Calculations on gaseous LaI2(OH) (name: hydroxodiiodolanthanum) with binary-encounter-Bethe (BEB) theory on Hartree-Fock orbitals with an ωB97M-V threshold (remark: not checked against measurements; Hartree-Fock's electronic state may differ from DFT's) yield an electron-impact ionisation rate coefficient for Maxwellian electrons at kT = 2 eV of 1e-15 m³/s, an electron-impact ionisation rate coefficient for Maxwellian electrons at kT = 3 eV of 7.2e-15 m³/s, an electron-impact ionisation rate coefficient for Maxwellian electrons at kT = 5 eV of 3.8e-14 m³/s and an electron-impact ionisation rate coefficient for Maxwellian electrons at kT = 10 eV of 1.6e-13 m³/s. With binary-encounter-Bethe (BEB) theory on Hartree-Fock orbitals with an ωB97M-V threshold, we obtain for gaseous GeF2Cl (name: chlorodifluorogermyl radical) (remark: not checked against measurements) an electron-impact ionisation rate coefficient for Maxwellian electrons at kT = 2 eV of 6.8e-17 m³/s, an electron-impact ionisation rate coefficient for Maxwellian electrons at kT = 3 eV of 7.3e-16 m³/s, an electron-impact ionisation rate coefficient for Maxwellian electrons at kT = 5 eV of 6.1e-15 m³/s and an electron-impact ionisation rate coefficient for Maxwellian electrons at kT = 10 eV of 3.9e-14 m³/s. Calculations on gaseous GeF(OH) (name: fluoro(hydroxo)germanium) with binary-encounter-Bethe (BEB) theory on Hartree-Fock orbitals with an ωB97M-V threshold (remark: not checked against measurements) yield an electron-impact ionisation rate coefficient for Maxwellian electrons at kT = 2 eV of 7e-17 m³/s, an electron-impact ionisation rate coefficient for Maxwellian electrons at kT = 3 eV of 6.9e-16 m³/s, an electron-impact ionisation rate coefficient for Maxwellian electrons at kT = 5 eV of 5.3e-15 m³/s and an electron-impact ionisation rate coefficient for Maxwellian electrons at kT = 10 eV of 3.2e-14 m³/s. With binary-encounter-Bethe (BEB) theory on Hartree-Fock orbitals with an ωB97M-V threshold, we obtain for gaseous NbFCl4 (name: tetrachlorofluoroniobium) (remark: not checked against measurements; Hartree-Fock's electronic state may differ from DFT's) an electron-impact ionisation rate coefficient for Maxwellian electrons at kT = 2 eV of 1.7e-16 m³/s, an electron-impact ionisation rate coefficient for Maxwellian electrons at kT = 3 eV of 2e-15 m³/s, an electron-impact ionisation rate coefficient for Maxwellian electrons at kT = 5 eV of 1.6e-14 m³/s and an electron-impact ionisation rate coefficient for Maxwellian electrons at kT = 10 eV of 9.8e-14 m³/s. With binary-encounter-Bethe (BEB) theory on Hartree-Fock orbitals with an ωB97M-V threshold, we obtain for gaseous MoH(CO)3 (name: tricarbonylhydridomolybdenum) (remark: not checked against measurements; Hartree-Fock's electronic state may differ from DFT's) an electron-impact ionisation rate coefficient for Maxwellian electrons at kT = 2 eV of 5.1e-16 m³/s, an electron-impact ionisation rate coefficient for Maxwellian electrons at kT = 3 eV of 3.3e-15 m³/s, an electron-impact ionisation rate coefficient for Maxwellian electrons at kT = 5 eV of 1.8e-14 m³/s and an electron-impact ionisation rate coefficient for Maxwellian electrons at kT = 10 eV of 8.7e-14 m³/s. Calculations on gaseous SiH3Cl (name: chlorosilane) with binary-encounter-Bethe (BEB) theory on Hartree-Fock orbitals with an ωB97M-V threshold (remark: not checked against measurements) yield an electron-impact ionisation rate coefficient for Maxwellian electrons at kT = 2 eV of 1.2e-16 m³/s, an electron-impact ionisation rate coefficient for Maxwellian electrons at kT = 3 eV of 1.3e-15 m³/s, an electron-impact ionisation rate coefficient for Maxwellian electrons at kT = 5 eV of 9.5e-15 m³/s and an electron-impact ionisation rate coefficient for Maxwellian electrons at kT = 10 eV of 5.3e-14 m³/s. With binary-encounter-Bethe (BEB) theory on Hartree-Fock orbitals with an ωB97M-V threshold, we obtain for gaseous SiCl (name: chlorosilylidyne radical) (remark: not checked against measurements) an electron-impact ionisation rate coefficient for Maxwellian electrons at kT = 2 eV of 6.8e-16 m³/s, an electron-impact ionisation rate coefficient for Maxwellian electrons at kT = 3 eV of 3.5e-15 m³/s, an electron-impact ionisation rate coefficient for Maxwellian electrons at kT = 5 eV of 1.6e-14 m³/s and an electron-impact ionisation rate coefficient for Maxwellian electrons at kT = 10 eV of 6.5e-14 m³/s. With binary-encounter-Bethe (BEB) theory on Hartree-Fock orbitals with an ωB97M-V threshold, we obtain for gaseous N2F2 (name: difluorodiazene) (remark: not checked against measurements) an electron-impact ionisation rate coefficient for Maxwellian electrons at kT = 2 eV of 1.4e-17 m³/s, an electron-impact ionisation rate coefficient for Maxwellian electrons at kT = 3 eV of 2.1e-16 m³/s, an electron-impact ionisation rate coefficient for Maxwellian electrons at kT = 5 eV of 2.3e-15 m³/s and an electron-impact ionisation rate coefficient for Maxwellian electrons at kT = 10 eV of 1.8e-14 m³/s. With binary-encounter-Bethe (BEB) theory on Hartree-Fock orbitals with an ωB97M-V threshold, we obtain for gaseous ZnCpEt (name: (cyclopentadienyl)(ethyl)zinc) (remark: not checked against measurements) an electron-impact ionisation rate coefficient for Maxwellian electrons at kT = 2 eV of 8e-16 m³/s, an electron-impact ionisation rate coefficient for Maxwellian electrons at kT = 3 eV of 5.1e-15 m³/s, an electron-impact ionisation rate coefficient for Maxwellian electrons at kT = 5 eV of 2.8e-14 m³/s and an electron-impact ionisation rate coefficient for Maxwellian electrons at kT = 10 eV of 1.4e-13 m³/s. Calculations on gaseous Ge(vinyl)2 (name: divinylgermanium) with binary-encounter-Bethe (BEB) theory on Hartree-Fock orbitals with an ωB97M-V threshold (remark: not checked against measurements) yield an electron-impact ionisation rate coefficient for Maxwellian electrons at kT = 2 eV of 7.6e-16 m³/s, an electron-impact ionisation rate coefficient for Maxwellian electrons at kT = 3 eV of 4.8e-15 m³/s, an electron-impact ionisation rate coefficient for Maxwellian electrons at kT = 5 eV of 2.5e-14 m³/s and an electron-impact ionisation rate coefficient for Maxwellian electrons at kT = 10 eV of 1.1e-13 m³/s. With binary-encounter-Bethe (BEB) theory on Hartree-Fock orbitals with an ωB97M-V threshold, we obtain for gaseous RhCp(py) (name: (cyclopentadienyl)(pyridine)rhodium) (remark: not checked against measurements; Hartree-Fock's electronic state may differ from DFT's) an electron-impact ionisation rate coefficient for Maxwellian electrons at kT = 2 eV of 1.2e-15 m³/s, an electron-impact ionisation rate coefficient for Maxwellian electrons at kT = 3 eV of 7.5e-15 m³/s, an electron-impact ionisation rate coefficient for Maxwellian electrons at kT = 5 eV of 4.1e-14 m³/s and an electron-impact ionisation rate coefficient for Maxwellian electrons at kT = 10 eV of 2e-13 m³/s. With binary-encounter-Bethe (BEB) theory on Hartree-Fock orbitals with an ωB97M-V threshold, we obtain for gaseous Mo(NH3) (name: amminemolybdenum) (remark: not checked against measurements; Hartree-Fock's electronic state may differ from DFT's; a ground state's spin is unsure) an electron-impact ionisation rate coefficient for Maxwellian electrons at kT = 2 eV of 3.2e-15 m³/s, an electron-impact ionisation rate coefficient for Maxwellian electrons at kT = 3 eV of 1.2e-14 m³/s, an electron-impact ionisation rate coefficient for Maxwellian electrons at kT = 5 eV of 3.8e-14 m³/s and an electron-impact ionisation rate coefficient for Maxwellian electrons at kT = 10 eV of 1.2e-13 m³/s.